Simulation summary

formula, symmetry, case, theory, remark, result
interstitial H near the interface of amorphous SiO2 on amorphous InGaZnO4 (model 2), -, "3.5 Å into the amorphous InGaZnO4 from interface 2, bonded to 1 O at charge +1, bonded to 1 Ga + 1 In at charge -1, Fermi level at the VBM of amorphous InGaZnO4, against H2 molecules", HISS, one site in one model; not converged with the cell's size; not checked against measurements, defect formation energy in charge state -1 4.43 eV
dissociation of adsorbed C2H4 into 2 adsorbed CH2 on Pt(111), -, -, optB88-vdW//rev-vdW-DF2, the same calculation in rev-vdW-DF2 missed its lab check, "E_TS − E_IS, with the adsorbed reactant as initial state 2.08 eV; transition-state level on the energy profile, with the gas-phase reactant as zero 0.62 eV"
Zr-Cd-Pb compound Zr5CdPb3, P63/mcm, r²SCAN geometry, DFT (PBEsol), -, average carrier speed at the Fermi level 3.13 ×10⁵ m/s
the intermediate in the aqueous cleavage of the Si-H bond of Si(GeH3)3-H (a cluster model of SiGe) by water, -, "3 further explicit waters, in pure water, associative path; at this point: adduct", ωB97M-V/SMD//B3LYP-D4, -, Wiberg bond index of the Si–H bond to the leaving group 0.89; partial charge on the central Si from IAO population analysis 0.51 e; charge of the departing H atom in the intrinsic atomic orbital basis -0.15 e; Si–O Wiberg index for the newly created bond 0.41
β-Si3N4(0001) with 6.0 NH2 and 6.0 NH per nm², -, "band of the C-H stretch of CH3 bonded to N (mixed with the symmetric C-H stretch of CH2 bonded to C and N; the 4th highest in wavenumber of 4 such; 2 modes per cell) at the reacting site after the step N-H* + Hf(NEtMe)4 → N-Hf(NEtMe)3* + HNEtMe, 1.5 nm² cell", rev-vdW-DF2, not checked against measurements; the product may have lower forms, out-of-plane IR intensity per cell 2.5 km/mol
"amorphous multicomponent oxide with In, Ga and Zn cations in a mole ratio of 5:1:6", -, "O atom (bonded to 3 In and 1 Zn; to 2 In and 2 Zn without the defect; 2.70 Å from the defect) at interstitial H (charge -1; as a hydroxyl; nearest metals Zn at 2.3 Å, Zn at 2.4 Å, In at 2.7 Å, In at 2.7 Å and In at 3.1 Å)", DFT (r2SCAN), "not checked against measurements; a learned potential made the glass; metals trap two of the electrons, and in HSE06 such forms are almost never as stable as charge +1; includes a lasting rearrangement of the glass; without the cell's charged background, about 0.2 eV higher per unit of positive charge; with the core hole its sign may differ", initial-state ΔBE(O 1s) vs. the O mean in the defect-free film 0.07 eV; initial-state oxygen 1s core-electron binding energy minus that of the same atom without the defect 0.23 eV
reactant complex of the gas-phase reaction Hf(CH3O)3Cp + HOSiH2OSiH2OH → Hf(OSiH2OSiH2OH)(CH3O)2Cp + CH3OH, -, singlet; path: direct proton transfer from the second OH; second reactant: a molecular model of a pair of neighbouring silanols; surface modeled: silica, PBE0-D3(BJ)//ωB97X-D3(BJ), not checked against measurements, "enthalpy minus the summed enthalpies of the isolated reactants, all at 298 K -64.7 kJ/mol"
gaseous MoH2F3, -, name: trifluorodihydridomolybdenum, ωB97X-D3(BJ), -, ∠(F–Mo–H)_max 129 °; ∠H–Mo–H 53 °
niobium disilicide, P6222, silicon-site carbon (C_Si), DFT (r2SCAN), not checked against measurements, "relative formation energy of C (most stable site = 0) under extreme Nb-rich conditions, at which a native defect forms at no energy cost 0.00 eV; relative formation energy of C (most stable site = 0) under extreme Si-rich conditions, at which a native defect forms at no energy cost 2.17 eV; relative formation energy of C (most stable site = 0) at chemical potentials midway between the two limits 0.68 eV"
amorphous oxide of In and Ga in the atomic ratio 1:1, -, "Ga atom (bonded to 5 O; 2.52 Å from the defect) at interstitial H (charge +1; as a hydroxyl; nearest metals Ga at 2.4 Å, Ga at 2.5 Å, In at 2.5 Å, In at 2.6 Å and Ga at 3.1 Å)", HSE06 on r²SCAN geometries, such values missed their lab check; a learned potential made the glass, nuclear quadrupole coupling constant C_Q of ⁷¹Ga 21.1 MHz
gas-phase ion-pair formation e⁻ + GeCl4(NHMe2) → GeCl3(NHMe2)⁺ + Cl⁻ + e⁻, -, -, B2GP-PLYP-D3(BJ)//ωB97X-D3(BJ), not checked against measurements, thermodynamic threshold energy at 0 K 5.78 eV
CO2 on Mo(111), -, -, RPBE//rev-vdW-DF2, the same calculation in rev-vdW-DF2 missed its lab check, ΔE_ads (negative for stable adsorption) -1.29 eV; formation energy w.r.t. H2O(g) + CH4(g) + H2(g) 0.73 eV
aqueous cleavage of the Si-O bond of Si(OH)2-O in the ring Si(OH)2O(Si(OH)2O)3 (a cluster model of SiO2) by HF2⁻, -, "3 additional explicit water molecules, 1 M etchant, associative mechanism", LC-ωPBE-D3(BJ)/SMD//B3LYP-D4, this method missed its lab check; the change with temperature is unreliable, log10 of the Eyring rate constant per bond (s⁻¹) at 80 °C and 1 M etchant 5.0
low-density amorphous structure of InGaZnO4 at 5.24 grams per cubic centimetre, -, "O atom (bonded to 2 In and 1 Zn; 3.57 Å from the defect) at an O vacancy (charge +2; the missing O was bonded to 1 In, 1 Ga and 1 Zn; nearest metals In at 2.3 Å, Zn at 2.4 Å, Ga at 2.8 Å, In at 3.1 Å and Ga at 3.4 Å)", HSE06 on r²SCAN geometries, "such values missed their lab check; a learned potential made the glass; the sign means little, as η is near 1", ¹⁷O quadrupole coupling C_Q (eQV_zz/h) 5.00 MHz
aqueous cleavage of the Si-Si bond of SiF-Si under the dimer of a nine-atom cage cut from Si(100) and capped with H (a cluster model of silicon) by F⁻, -, "3 additional explicit water molecules, 1 M etchant, associative mechanism", ωB97M-V/SMD//B3LYP-D4, this method missed its lab check, "electronic complexation energy (reactant complex minus separated reactants) -35.3 kJ/mol; relative electronic energy of TS1 (Si–F bond forming, separated reactants = 0) -36.3 kJ/mol; electronic energy of the first intermediate (adduct) relative to the separated reactants -51.0 kJ/mol; E_elec rel. to isolated reactants (2nd intermediate, bond broken, new group on centre) -12.4 kJ/mol; electronic energy of the third intermediate relative to the separated reactants (with the bond broken and a new group on the center) -13.4 kJ/mol; ΔE_elec(separated reactants → TS4, H transfer) -5.3 kJ/mol"
sinoite (disilicon dinitride oxide), -, "silicon-site manganese (Mn_Si), lowest-energy configuration for each charge state", DD-r²SCAN, the supercell may bias an open shell's anisotropy; not checked against measurements, "lowest eigenvalue of the elastic dipole tensor in charge state -1, with the Fermi level at the VBM (positive for lattice expansion) 4.6 eV; intermediate principal component of the defect elastic dipole in charge state -1, Fermi energy at the valence-band maximum, positive for a defect that expands the host 9.5 eV; highest principal component of the elastic dipole tensor, P_max (charge state -1, Fermi level at the valence band maximum, positive for expansion of the host) 15.1 eV"